Formula  Symmetry  System  Theory  Remark  Result
α-cristobalite SiO2(101) with 4.9 single silanols per nm²  -  band of the O-H stretch of OH bonded to La (one mode per cell) at the reacting site after the step La-O-H* + HfCl4 → La-O-HfCl3* + HCl (earlier: LaCp3 binds at O-H and loses Cp as CpH, then H2O replaces the grafted group's Cp with OH, releasing CpH (twice)), 1.6 nm² cell  r2SCAN+rVV10  not checked against measurements; the product may have lower forms  surface-normal component of the infrared intensity per cell 27 km/mol
initially clean Si(100)-p(2×2) (asymmetric dimers) with 3.4 HBr/nm² added  -  recoil ejection of SiBr from the surface, single 19.03 eV recoil event, entire SiBr fragment knocked perpendicularly away from the surface, initially held by 3 Si–Si bonds with its Si atom 2.07 Å lower than the highest atom, lateral cell area 1.18 nm², 0 K  r2SCAN molecular dynamics  -  force pulling the SiBr fragment back toward the surface at 72.39 fs 1.54 eV/Å; force pulling the SiBr fragment back toward the surface at 84.35 fs 1.27 eV/Å; force pulling the SiBr fragment back toward the surface at 96.89 fs 0.89 eV/Å; force pulling the SiBr fragment back toward the surface at 109.94 fs 0.56 eV/Å; force pulling the SiBr fragment back toward the surface at 123.14 fs 0.20 eV/Å
Ti-for-Ni substitution at the (101) twin boundary of MnP-structure NiSi  -  with 0.99 solute atoms per square nanometre  r2SCAN  not checked against measurements; a lower structure may exist  energy of segregation from the same kind of site in bulk NiSi to the most stable site (negative if bound) -1.37 eV
cubic ordered In₀.₂₅Al₀.₇₅As  P-43m  Rh_{In} defect, ordered alloy, chemical potentials referenced to the elemental phases  HSE06  a hybrid suits this metal reservoir poorly; not checked against measurements  defect formation energy at mid-gap 1.54 eV; q minimizing the formation energy E_f(q) at EF = Eg/2 above the VBM -1 e; formation energy (charge +2, Fermi level at VBM) 1.04 eV; formation energy (charge +1, Fermi level at VBM) 1.10 eV; formation energy (charge 0, Fermi level at VBM) 1.71 eV; formation energy (charge -1, Fermi level at VBM) 2.61 eV
the reaction Rh(Me-amd)(CO)2* → Rh(CO)2* + Me-amd* on Rh(111) precovered with 10.2 O per nm²  -  1.57 nm² cell, Me-amd: N,N'-dimethylacetamidinate  RPBE//rev-vdW-DF2  DFT didn't follow the whole path; it binds differently on the clean surface  transition-state destabilization relative to the clean surface, both energies referenced to the gas (positive = less stable) 2.76 eV
reaction in which HF cleaves the B–O bond of the borosilicate glass model fragment B(OH)₂-OSi(OH)₃ in an aqueous medium  -  1 further explicit water, 1 mol/L etchant, associative path other than the lowest one found  LC-ωPBE-D3(BJ)/SMD//B3LYP-D4  this method missed its lab check  activation free energy at 25 °C (largest rise from the reactants or any earlier minimum) 73.5 kJ/mol
Zr diffusing along a symmetric Σ5 (310)[001] tilt boundary in BCC molybdenum  -  -  RPBE  the same calculation in r2SCAN missed its lab check  migration energy of the substitutional zirconium–molybdenum vacancy complex along [001] 2.40 eV; migration energy of the substitutional zirconium–molybdenum vacancy complex along [1-30] 2.54 eV
gallium zinc oxide (amorphous, 2 Ga per 1 Zn)  -  Zn atom (with a share of the trapped electrons; neighbours O at 1.89, 1.98 and 2.48 Å; nearest metal Ga at 2.30 Å; 4.29 Å from the defect) at an O vacancy holding one H (charge -1; as H on metal; the missing O was bonded to 3 Ga; nearest metals Ga at 1.5 Å, Ga at 2.0 Å, Zn at 2.7 Å, Ga at 2.8 Å and Zn at 3.4 Å)  r2SCAN ΔSCF  not checked against measurements; a learned potential made the glass; metals trap two of the electrons; without the cell's charged background, about 0.2 eV higher per unit of positive charge  zinc 2p core-level binding energy minus its mean value in the film without defects -0.40 eV